When a neutral v_Ca center in SrCaMgPAs (space group Cmc21) (supercell size: 60 atoms) is calculated with DFT-r2SCAN, the mean outward shift of the defect site's first shell of neighbours is -0.056 Å and the largest shift of a host atom is 0.543 Å.

We ran SevenNet-l3i5 (machine-learned potential) on NdAl2Ge2 (space group P-3m1) and found that its formation energy is -0.45 eV per atom.

When the (110) surface plane of TiVCrMn (space group F-43m) (slab thickness = 6.2 Å) is calculated with DFT-r2SCAN (remark: doubtful), the density of states within about 0.2 eV of the Fermi level is 1.001 states/eV per atom, the spin polarisation near the Fermi level is -33.09 % and the largest spin moment on one atom is 3.044 μB.

We ran HISS on Sc2In2GaN5 (space group C2/m) (remark: doubtful) and found that its electron effective mass is 0.48 electron masses.